Simulation summary

| Crystal | Case | Method | Remark | Defect charge state q at the Fermi level of the electrode [e] | Bader electron transfer from the defect to the electrode | Bader effective charge of the C atom (negative = electrons gained) [e] |
|---|---|---|---|---|---|---|
| substitutional C on the O site in the TiN(001)/m-HfO$_{2}$(010)/TiN(001) metal–insulator–metal stack | 9.3 Å from the electrode's outer plane at interface 1, in the monoclinic HfO2, at a site bonded to 3 Hf, 9.4×10¹³ per cm² | LAK | one site in one model | -2 | -0.94 | -2.02 |